Simulation summary

compound & symmetry & system & theory & remark & result \\
\hline
rhombohedral C60 polymer (C) & R-3m & Fe on C's site & r2SCAN+rVV10, against HSE06's band edges & - & donor transition level below the conduction band minimum 0.68 eV; deepest defect transition level, from the nearer of the VBM and CBM 0.64 eV; defect emission peak energy 0.55 eV; classical capture barrier height in the configuration coordinate diagram 0.58 eV \\
In$_2$Cu$_2$Te$_3$S & C2 & C interstitial defect & r2SCAN+rVV10, against HSE06's band edges & - & donor transition level below the conduction band minimum 0.89 eV; deepest defect transition level, from the nearer of the VBM and CBM 0.10 eV \\
scheelite scandium orthovanadate & - & Sc-site Sr & r2SCAN, against HSE06's band edges & - & donor transition level below the conduction band minimum 3.26 eV; acceptor level above the VBM 0.72 eV; deepest defect transition level, from the nearer of the VBM and CBM 0.72 eV \\
distrontium stannate & Cmce & Co interstitial defect & r2SCAN, against HSE06's band edges & - & donor transition level below the conduction band minimum 0.63 eV; deepest defect transition level, from the nearer of the VBM and CBM 1.42 eV \\
Bi$_2$Ba$_2$O$_5$ & P2$_1$/c & Ag interstitial defect & r2SCAN, against HSE06's band edges & - & donor transition level below the conduction band minimum 0.49 eV; deepest defect transition level, from the nearer of the VBM and CBM 0.49 eV; acceptor level above the VBM 2.45 eV \\
GeAs$_2$Se$_4$ & R-3m & C interstitial defect & r2SCAN+rVV10, against HSE06's band edges & - & donor transition level below the conduction band minimum 0.59 eV; acceptor level above the VBM 0.29 eV; deepest defect transition level, from the nearer of the VBM and CBM 0.29 eV \\
alpha-cesium orthomolybdate & Pnma & H interstitial defect & r2SCAN, against HSE06's band edges & - & donor transition level below the conduction band minimum 1.65 eV; deepest defect transition level, from the nearer of the VBM and CBM 1.65 eV; acceptor level above the VBM 4.53 eV; formation energy of H_i⁺ at the VBM relative to H$_2$ gas -2.46 eV \\
Zn$_2$SrO$_3$ & Immm & Co interstitial defect & r2SCAN, against HSE06's band edges & - & donor transition level below the conduction band minimum 0.38 eV; deepest defect transition level, from the nearer of the VBM and CBM 0.59 eV \\
monoclinic dibarium titanate & - & Li interstitial defect & r2SCAN, against HSE06's band edges & - & donor transition level below the conduction band minimum 1.23 eV; deepest defect transition level, from the nearer of the VBM and CBM 1.23 eV \\
monoclinic ZrO2 & P21/c & Pt on Zr's site & r2SCAN, against HSE06's band edges & - & donor transition level below the conduction band minimum 4.17 eV; acceptor level above the VBM 2.93 eV; deepest defect transition level, from the nearer of the VBM and CBM 2.27 eV \\
Mg4TeSe2S & P-4m2 & Si on Te's site & r2SCAN+rVV10, against HSE06's band edges & - & donor transition level below the conduction band minimum 1.89 eV; acceptor level above the VBM 1.97 eV; deepest defect transition level, from the nearer of the VBM and CBM 0.98 eV; defect emission peak energy 0.56 eV; classical capture barrier height in the configuration coordinate diagram 0.06 eV \\
TeSeO$_4$ & Ima2 & Se-site Mn & r2SCAN, against HSE06's band edges & - & donor transition level below the conduction band minimum 2.74 eV; acceptor level above the VBM 1.79 eV \\
Sn$_2$BeMgAs$_4$ & I-4 & Cl interstitial defect & r2SCAN+rVV10, against HSE06's band edges & - & donor transition level below the conduction band minimum 0.68 eV; deepest defect transition level, from the nearer of the VBM and CBM 0.59 eV \\
HfZnN$_2$ & P3m1 & Au interstitial defect & a hydrogen-like model (on r2SCAN's band mass) & a hydrogen-like estimate & donor transition level below the conduction band minimum 0.01 eV \\
Mg$_2$TeSe & R3m & Te-site Sb & r2SCAN+rVV10, against HSE06's band edges & - & donor transition level below the conduction band minimum 2.12 eV; acceptor level above the VBM 1.28 eV; deepest defect transition level, from the nearer of the VBM and CBM 1.28 eV \\
Al$_6$Sr$_2$O$_{11}$ & Pnnm & Na interstitial defect & a hydrogen-like model (on r2SCAN's band mass) & a hydrogen-like estimate & donor transition level below the conduction band minimum 0.05 eV; deepest defect transition level, from the nearer of the VBM and CBM 0.05 eV \\
orthorhombic barium metasilicate & - & Si-site Cu & r2SCAN, against HSE06's band edges & - & donor transition level below the conduction band minimum 4.66 eV; acceptor level above the VBM 2.04 eV; deepest defect transition level, from the nearer of the VBM and CBM 3.17 eV \\
Li4Ta3NbO12 & R3 & Hf on Nb's site & r2SCAN, against HSE06's band edges & - & donor transition level below the conduction band minimum 4.26 eV; acceptor level above the VBM 1.05 eV; deepest defect transition level, from the nearer of the VBM and CBM 1.05 eV \\
HP3-silicon(IV) sulfide & - & Si-site Mo & r2SCAN, against HSE06's band edges & - & donor transition level below the conduction band minimum 2.63 eV; acceptor level above the VBM 2.97 eV; deepest defect transition level, from the nearer of the VBM and CBM 1.57 eV \\
Pb2Se5 & P1 & interstitial Li & r2SCAN+rVV10, against HSE06's band edges & - & donor transition level below the conduction band minimum 0.57 eV; acceptor level above the VBM 0.14 eV; deepest defect transition level, from the nearer of the VBM and CBM 0.14 eV \\
La2Ti2O7 & P21 & Pd on Ti's site & r2SCAN, against HSE06's band edges & - & donor transition level below the conduction band minimum 3.49 eV; acceptor level above the VBM 2.65 eV; deepest defect transition level, from the nearer of the VBM and CBM 1.84 eV \\
Ag2CuPTe4 & I-4 & interstitial Na & a hydrogen-like model (on r2SCAN+rVV10's band mass) & a hydrogen-like estimate & donor transition level below the conduction band minimum 0.02 eV; deepest defect transition level, from the nearer of the VBM and CBM 0.02 eV \\
Mg4CdSe5 & P3m1 & Sb on Se's site & r2SCAN+rVV10, against HSE06's band edges & - & donor transition level below the conduction band minimum 1.99 eV; acceptor level above the VBM 1.35 eV; deepest defect transition level, from the nearer of the VBM and CBM 1.27 eV \\
aluminium monosulfide & R3m & N interstitial defect & r2SCAN+rVV10, against HSE06's band edges & - & donor transition level below the conduction band minimum 1.32 eV; acceptor level above the VBM 1.24 eV; deepest defect transition level, from the nearer of the VBM and CBM 0.97 eV \\
BeMgSe$_2$ & I-42d & Se-site Bi & r2SCAN, against HSE06's band edges & - & donor transition level below the conduction band minimum 2.72 eV; acceptor level above the VBM 2.03 eV; deepest defect transition level, from the nearer of the VBM and CBM 1.62 eV \\
Cu$_3$Sm$_3$Sb$_4$ & I-43d & Si interstitial defect & r2SCAN, against HSE06's band edges & 4f levels left out & donor transition level below the conduction band minimum 0.17 eV; deepest defect transition level, from the nearer of the VBM and CBM 0.17 eV \\
8H-carborundum & - & Si-site Pd & r2SCAN, against HSE06's band edges & - & donor transition level below the conduction band minimum 1.47 eV; acceptor level above the VBM 1.75 eV \\
Hf$_7$SiO$_{16}$ & P1 & S interstitial defect & r2SCAN, against HSE06's band edges & - & donor transition level below the conduction band minimum 3.66 eV; acceptor level above the VBM 2.98 eV; deepest defect transition level, from the nearer of the VBM and CBM 2.98 eV \\
Ga$_2$Ti$_6$O & Fm-3m & native Ti interstitial & a hydrogen-like model (on r2SCAN's band mass) & a hydrogen-like estimate & donor transition level below the conduction band minimum 0.00 eV; deepest defect transition level, from the nearer of the VBM and CBM 0.00 eV \\
Zr$_2$ON$_2$ & C2/m & Zr-site vanadium & r2SCAN, against HSE06's band edges & - & donor transition level below the conduction band minimum 0.93 eV; acceptor level above the VBM 2.38 eV; deepest defect transition level, from the nearer of the VBM and CBM 0.93 eV \\
zirconium(IV) silicate & I4$_1$/amd & Se interstitial defect & r2SCAN, against HSE06's band edges & - & donor transition level below the conduction band minimum 3.79 eV; acceptor level above the VBM 4.06 eV; deepest defect transition level, from the nearer of the VBM and CBM 2.65 eV \\
MoSr$_3$O$_6$ & R-3 & Se interstitial defect & r2SCAN, against HSE06's band edges & - & donor transition level below the conduction band minimum 1.31 eV; deepest defect transition level, from the nearer of the VBM and CBM 1.56 eV \\